Calculated properties

[DFT-r2SCAN] Au7Ba2Sb in #115: electric field gradient Vzz at Ba = 3.42 ×10²¹ V/m², electric field gradient asymmetry η at the barium nucleus = 0.29, magnitude of e²qQ/h at the Ba site = 19.5 MHz, highest ν_NQR(Ba) = 9.88 MHz, electric field gradient Vzz at Sb = -22.9 ×10²¹ V/m², electric field gradient asymmetry η at the antimony nucleus = 0.00
[r²SCAN+rVV10] CuSr2Ba in #63: electric field gradient Vzz at Ba = -5.81 ×10²¹ V/m², electric field gradient asymmetry η at the barium nucleus = 0.07, magnitude of e²qQ/h at the Ba site = 33.2 MHz, highest ν_NQR(Ba) = 16.6 MHz, electric field gradient Vzz at Sr = 1.12 ×10²¹ V/m², electric field gradient asymmetry η at the strontium nucleus = 0.97
[r²SCAN+rVV10] NpAcTl2Se4 in #10: electric field gradient Vzz at Ac = 11.0 ×10²¹ V/m², electric field gradient asymmetry η at the actinium nucleus = 0.55
[r²SCAN+rVV10] CuPt-ordered GaInSb2: electric field gradient Vzz at In = 0.61 ×10²¹ V/m², electric field gradient asymmetry η at the indium nucleus = 0.00, magnitude of e²qQ/h at the In site = 11.4 MHz, highest ν_NQR(In) = 1.90 MHz, electric field gradient Vzz at Ga = -0.95 ×10²¹ V/m², electric field gradient asymmetry η at the gallium nucleus = 0.00
[DFT-r2SCAN] Mg3CaO4 in #65: electric field gradient Vzz at Ca = 1.41 ×10²¹ V/m², electric field gradient asymmetry η at the calcium nucleus = 0.84, magnitude of e²qQ/h at the Ca site = 1.39 MHz, highest ν_NQR(Ca) = 0.276 MHz
[DFT-r2SCAN] CeCs2Ge3O9 in #176: electric field gradient Vzz at Ge = -8.24 ×10²¹ V/m², electric field gradient asymmetry η at the germanium nucleus = 0.92, magnitude of e²qQ/h at the Ge site = 39.1 MHz, highest ν_NQR(Ge) = 6.04 MHz
[DFT-r2SCAN] Zr3PtO in Cmcm: electric field gradient Vzz at O = -1.14 ×10²¹ V/m², electric field gradient asymmetry η at the oxygen nucleus = 0.15, magnitude of e²qQ/h at the O site = 0.703 MHz, highest ν_NQR(O) = 0.210 MHz
[r²SCAN+rVV10] VCsSeS2 in #2: electric field gradient Vzz at Cs = -5.29 ×10²¹ V/m², electric field gradient asymmetry η at the cesium nucleus = 0.84, magnitude of e²qQ/h at the Cs site = 0.438 MHz, highest ν_NQR(Cs) = 0.087 MHz, electric field gradient Vzz at V = -5.13 ×10²¹ V/m², electric field gradient asymmetry η at the vanadium nucleus = 0.30
[DFT-r2SCAN] Al4Pd3Mn in #123: electric field gradient Vzz at Mn = 2.63 ×10²¹ V/m², electric field gradient asymmetry η at the manganese nucleus = 0.00, magnitude of e²qQ/h at the Mn site = 21.0 MHz, highest ν_NQR(Mn) = 6.29 MHz
[r²SCAN+rVV10] InFr2Br5 in #107: electric field gradient Vzz at Fr = 8.12 ×10²¹ V/m², electric field gradient asymmetry η at the francium nucleus = 0.50, electric field gradient Vzz at In = 4.65 ×10²¹ V/m², electric field gradient asymmetry η at the indium nucleus = 0.00, magnitude of e²qQ/h at the In site = 86.9 MHz, highest ν_NQR(In) = 14.5 MHz
[DFT-r2SCAN] Ca2Al in I4/mmm: electric field gradient Vzz at Ca = -0.10 ×10²¹ V/m², electric field gradient asymmetry η at the calcium nucleus = 0.00, magnitude of e²qQ/h at the Ca site = 0.096 MHz, highest ν_NQR(Ca) = 0.020 MHz, electric field gradient Vzz at Al = -0.82 ×10²¹ V/m², electric field gradient asymmetry η at the aluminum nucleus = 0.00
[DFT-r2SCAN] SrYIn2 in P4/mmm: electric field gradient Vzz at In = 1.38 ×10²¹ V/m², electric field gradient asymmetry η at the indium nucleus = 0.00, magnitude of e²qQ/h at the In site = 25.8 MHz, highest ν_NQR(In) = 4.30 MHz